Simulation summary

compound & symmetry & functional & result \\
\hline
MgCoP$_2$O$_7$ (magnesium cobalt diphosphate) & P$\bar{1}$ & r²SCAN+U & electron DOS effective mass 25 mₑ; N$_c$ at 300 K 3.2e+21 cm⁻³; energy of the next same-spin conduction band above the lowest conduction band 0.01 eV; effective mass of holes 16 mₑ; density of states effective mass of holes 16 mₑ; effective density of states in the valence band at 300 K 1.7e+21 cm⁻³ \\
Ruddlesden–Popper Cs$_2$SnI$_2$Cl$_2$ & I4/mmm & r²SCAN+rVV10 & electron DOS effective mass 0.76 mₑ; N$_c$ at 300 K 1.6e+19 cm⁻³; energy of the next conduction band above the lowest one 0.00 eV; effective mass of holes 0.28 mₑ; density of states effective mass of holes 0.85 mₑ; effective density of states in the valence band at 300 K 2e+19 cm⁻³ \\
TlNpS$_2$Cl & P2$_1$/m & r²SCAN+rVV10 & electron DOS effective mass 12 mₑ; N$_c$ at 300 K 1.1e+21 cm⁻³; energy of the next same-spin conduction band above the lowest conduction band 0.00 eV; effective mass of holes 3.2 mₑ; density of states effective mass of holes 4.7 mₑ; effective density of states in the valence band at 300 K 2.5e+20 cm⁻³ \\
lithium titanium vanadium oxide Li$_2$TiV$_2$O$_6$ & P$\bar{1}$ & r²SCAN+U & electron DOS effective mass 2.8 mₑ; N$_c$ at 300 K 1.1e+20 cm⁻³; energy of the next same-spin conduction band above the lowest conduction band 0.17 eV; effective mass of holes 6.3 mₑ; density of states effective mass of holes 8.3 mₑ; effective density of states in the valence band at 300 K 6e+20 cm⁻³ \\
C$_8$H$_{10}$O$_3$ & P$\bar{1}$ & r²SCAN+rVV10 & electron DOS effective mass 6.3 mₑ; N$_c$ at 300 K 4e+20 cm⁻³; energy of the next conduction band above the lowest one 0.34 eV; effective mass of holes 12 mₑ; density of states effective mass of holes 9.0 mₑ; effective density of states in the valence band at 300 K 6.8e+20 cm⁻³ \\
calcium tin iodide CaSn$_2$I$_6$ & R$\bar{3}$m & r²SCAN+rVV10 & electron DOS effective mass 0.54 mₑ; N$_c$ at 300 K 9.8e+18 cm⁻³; energy of the next conduction band above the lowest one 0.10 eV; effective mass of holes 3.5 mₑ; density of states effective mass of holes 4.6 mₑ; effective density of states in the valence band at 300 K 2.4e+20 cm⁻³ \\
C26H28CoF2N4O10 & P-1 & r²SCAN+rVV10 & electron DOS effective mass 12 mₑ; N$_c$ at 300 K 1e+21 cm⁻³; energy of the next same-spin conduction band above the lowest conduction band 0.47 eV; energy separation to the opposite-spin conduction band minimum 0.49 eV; density of states effective mass of holes 15 mₑ; effective density of states in the valence band at 300 K 1.4e+21 cm⁻³ \\
C$_{28}$H$_{22}$Cl$_4$O$_4$ & P$\bar{1}$ & r²SCAN+rVV10 & electron DOS effective mass 3.4 mₑ; N$_c$ at 300 K 1.6e+20 cm⁻³; energy of the next conduction band above the lowest one 2.17 eV; effective mass of holes 1.3 mₑ; density of states effective mass of holes 3.2 mₑ; effective density of states in the valence band at 300 K 1.4e+20 cm⁻³ \\
C$_{15}$H$_{11}$ClO$_4$ & P2$_1$ & r²SCAN+rVV10 & electron DOS effective mass 7.4 mₑ; N$_c$ at 300 K 5e+20 cm⁻³; energy of the next conduction band above the lowest one 0.00 eV; effective mass of holes 7.5 mₑ; density of states effective mass of holes 9.6 mₑ; effective density of states in the valence band at 300 K 7.5e+20 cm⁻³ \\
CaSe4Br6 & P-1 & r²SCAN+rVV10 & electron DOS effective mass 3.0 mₑ; N$_c$ at 300 K 1.3e+20 cm⁻³; energy of the next conduction band above the lowest one 0.06 eV; effective mass of holes 1.7 mₑ; density of states effective mass of holes 2.8 mₑ; effective density of states in the valence band at 300 K 1.2e+20 cm⁻³ \\
NaLi2PO4 & Pnma & r2SCAN & electron DOS effective mass 0.57 mₑ; N$_c$ at 300 K 1.1e+19 cm⁻³; energy of the next conduction band above the lowest one 1.00 eV; effective mass of holes 5.8 mₑ; density of states effective mass of holes 9.4 mₑ; effective density of states in the valence band at 300 K 7.2e+20 cm⁻³ \\
sodium thallium bismuth bromide Na$_2$TlBiBr$_6$ & R3 & r²SCAN+rVV10 & electron DOS effective mass 7.8 mₑ; N$_c$ at 300 K 5.5e+20 cm⁻³; energy of the next conduction band above the lowest one 0.00 eV; effective mass of holes 1.2 mₑ; density of states effective mass of holes 1.1 mₑ; effective density of states in the valence band at 300 K 2.9e+19 cm⁻³ \\
potassium bismuth hydride K$_4$BiH & Cmcm & r²SCAN+rVV10 & electron DOS effective mass 0.70 mₑ; N$_c$ at 300 K 1.5e+19 cm⁻³; energy of the next conduction band above the lowest one 0.16 eV; effective mass of holes 1.5 mₑ; density of states effective mass of holes 2.9 mₑ; effective density of states in the valence band at 300 K 1.2e+20 cm⁻³ \\
Hf-Fe-Ni-Bi compound Hf$_2$FeNiBi$_2$ & I$\bar{4}$2d & r2SCAN & electron DOS effective mass 1.3 mₑ; N$_c$ at 300 K 3.9e+19 cm⁻³; energy of the next conduction band above the lowest one 0.00 eV; effective mass of holes 1.9 mₑ; density of states effective mass of holes 6.9 mₑ; effective density of states in the valence band at 300 K 4.6e+20 cm⁻³ \\
CaPd3O4 & Pm-3n & HSE06 + spin-orbit coupling & electron DOS effective mass 0.49 mₑ; N$_c$ at 300 K 8.5e+18 cm⁻³; effective mass of holes 1.1 mₑ; density of states effective mass of holes 0.89 mₑ; effective density of states in the valence band at 300 K 2.1e+19 cm⁻³ \\
K$_2$Fe(CO$_3$)$_2$ & C2/m & r²SCAN+U & electron DOS effective mass 7.1 mₑ; N$_c$ at 300 K 4.7e+20 cm⁻³; energy of the next same-spin conduction band above the lowest conduction band 0.06 eV; effective mass of holes 7.2 mₑ; density of states effective mass of holes 8.5 mₑ; effective density of states in the valence band at 300 K 6.2e+20 cm⁻³ \\